{"compound": "O at the Ir(111)/TiN(001) coincidence interface", "system": "minimum-energy site, areal solute density 1/1.02 nm⁻², commensurate 16:11 surface cells, θ = 4.3°, ε(TiN) = 3.6%, 0.3%", "method": "r2SCAN meta-GGA", "remark": "an idealized interface, with no sites tried inside the TiN", "smallest O-Ti spacing around the O solute [Å]": 1.93, "smallest O-Ir spacing around the O solute [Å]": 2.04, "smallest O-N spacing around the O solute [Å]": 2.47, "net atomic charge of the O solute (Bader) [e]": -1.03, "atomic volume of the O solute (Voronoi) [Å³]": 12.4}